{"formula": "aqueous [Cu(H2O)6]³⁺", "case": "octahedral, triplet", "xc": "ωB97M-V/SMD//B3LYP-D4 with no outer waters", "copper–water Wiberg bond order (WBO)": 0.26}